formula	space group	case	functional	remark	ionisation energy [eV]	measured
(100) RaAgSF surface	P4/nmm	6.4 Å film	DFT-HSE06	-	4.29	-
ScNbO4	C2/c	(010) surface, 15.7 Å film	DFT-HSE06	doubtful: the cells may differ in a second way, such as a distortion that only some of them made, so their differences needn't come from the stated change	7.77	-
Rb2CaBr4	C2/m	(100) surface, 12.2 Å film	DFT-PBEsol	-	5.85	-
orthorhombic LuFeO3	Pnma	(100) surface, 11.0 Å film	DFT-HSE06	-	6.05	-
TiSnS$_{4}$ (titanium tin sulfide)	P2$_{1}$/c	(001) slab, 6.1 Å film	HISS	doubtful: the cells may differ in a second way, such as a distortion that only some of them made, so their differences needn't come from the stated change	6.21	-
(001) BeTl$_{2}$GeTe$_{4}$ surface	I-42m	6.5 Å film	DFT-r2SCAN	-	4.80	-
(11-20) ordered Cd$_{0.25}$Hg$_{0.75}$Te surface	R3m	11.5 Å film	DFT-HSE06	-	5.38	-
(001) zinc(II) oxide surface	Pnma	5.2 Å film	DFT (LDA)	-	5.76	ZnO (P63mc): ionisation energy = 7.7 eV (hole-blocking layer, quoted as HOMO level)
SrIn2I4	C2/m	(100) surface, 18.2 Å film	DFT-PBEsol	-	5.57	-
(100) ordered CdSe$_{0.5}$Te$_{0.5}$ surface	P4/nmm	8.3 Å film	DFT (LDA)	-	5.02	-
(11-20) ordered Cd$_{0.4}$Zn$_{0.6}$Se surface	R3m	6.1 Å film	DFT-r2SCAN	-	5.92	-
AcHO2	P21	(100) surface, 8.5 Å film	DFT-r2SCAN	-	4.64	-
Cs2PbSn2Te4	C2/m	(010) surface, 6.6 Å film	DFT-r2SCAN	-	4.23	-
(010) zinc(II) selenide surface	Pmmn	18.4 Å film	DFT-PBEsol	-	5.57	ZnSe (phase not stated): ionisation energy = 6.82 eV (photothreshold)
(010) ordered Cd$_{0.8}$Zn$_{0.2}$S$_{0.8}$Se$_{0.2}$ surface	Imm2	8.1 Å film	HISS+SOC	-	6.67	-
Cs$_{2}$In$_{2}$As$_{2}$S	-	(110) slab, about 12 Å thick (on the ordered crystal's own axes), with Tl for the outermost Cs	DFT-r2SCAN	-	4.97	-
ZrSnO$_{4}$ (zirconium tin oxide)	C2/c	(010) slab, 10.6 Å film	DFT-HSE06	-	8.78	-
(001) strontium polonide surface	Fm-3m	6.8 Å film	HISS+SOC	-	4.41	-
(100) ordered Mg$_{0.4}$Zn$_{0.6}$S surface	Imm2	3.9 Å film	DFT-r2SCAN	-	6.61	-
RbZnP	P-6m2	(11-20) surface, 12.2 Å film	HISS+SOC	-	3.96	-
(001) Ge$_{2}$Si surface	C2	12.1 Å film, hydrogen-capped	SG4	-	4.92	-
carborundum	-	P incorporated on the Si sublattice (P$_{\mathrm{Si}}$) in a sheet, 4.17% P	WC	-	3.10	-
CdZnTe2	Pmc21	(110) surface, 11.5 Å film	PBEsol+D3(BJ)	-	5.28	-
wurtzite AlP	P63mc	(11-20) surface, 15.4 Å film	DFT-r2SCAN	-	5.94	-